Computed values

Within r²SCAN+rVV10, the reaction Si-H* + SiPh(OMe)3 → Si-SiPh(OMe)2* + MeOH (ligand exchange on a hydrogen-ended surface) on Si(100)-(2×1), with one H on each dimer atom (1.18 nm² cell) is found to have a length of the new Si-Si bond in the product of 2.35 Å.